{"compound": "trigonal ordered Mg0.5Zn0.5O", "space_group": "P3m1, trigonal", "system": "ordering with P3m1 symmetry, 12% of pairs unlike", "method": "PBE", "remark": "doubtful: it includes the strain energy of another functional's geometry", "formation energy [eV/atom]": -1.93}
{"compound": "orthorhombic Fe5Co3", "space_group": "Cmmm, orthorhombic", "method": "SevenNet-0 (machine-learned potential)", "formation energy [eV/atom]": -0.10}
{"compound": "monoclinic TiSbSe2Te2", "space_group": "Pm, monoclinic", "method": "optB88-vdW", "remark": "doubtful: it relaxed to a cell whose proportions differ from the given one's by over 8%", "formation energy [eV/atom]": -0.49}
{"compound": "tetragonal Ti4Ru5Ni", "space_group": "P4/mmm, tetragonal", "method": "PBEsol", "formation energy [eV/atom]": -0.51}
{"compound": "CdCl2", "system": "atomically thin sheet", "method": "LDA", "formation energy [eV/atom]": -1.22}
{"compound": "cubic double perovskite Sr2FeMoO6", "method": "PBEsol", "formation energy [eV/atom]": -2.41}
{"compound": "HS", "space_group": "P41212", "method": "rev-vdW-DF2", "formation energy [eV/atom]": -0.12}
{"compound": "orthorhombic ordered Sr0.5Ca0.5H2", "space_group": "Pmn2_1, orthorhombic", "method": "r2SCAN", "formation energy [eV/atom]": -0.65}
{"compound": "TiBiMn2O6", "space_group": "R3", "method": "PBEsol", "formation energy [eV/atom]": -1.92}
{"compound": "rhombohedral Ru3Co3Ni", "space_group": "R3m, rhombohedral", "method": "PBEsol", "formation energy [eV/atom]": 0.18}
{"compound": "CdNiO2", "space_group": "Fd-3m", "method": "PBE", "formation energy [eV/atom]": -0.70}
{"compound": "tetragonal ordered ZnS0.2Se0.8", "space_group": "I-4m2, tetragonal", "method": "WC", "formation energy [eV/atom]": -0.62}
{"compound": "orthorhombic ordered AgInSe0.5Te1.5", "space_group": "Amm2, orthorhombic", "method": "PBEsol", "formation energy [eV/atom]": -0.20}
{"compound": "monoclinic ordered PdGe0.25Si0.75", "space_group": "Pm, monoclinic", "method": "SevenNet-l3i5 (machine-learned potential)", "formation energy [eV/atom]": -0.52}
{"compound": "monoclinic Ta4NbMo3C4", "space_group": "Pm, monoclinic", "method": "MACE-MPA-0 (machine-learned potential)", "formation energy [eV/atom]": -0.44}
{"compound": "LuSbV2O8", "space_group": "I-4m2", "method": "PBE+U", "formation energy [eV/atom]": -2.63}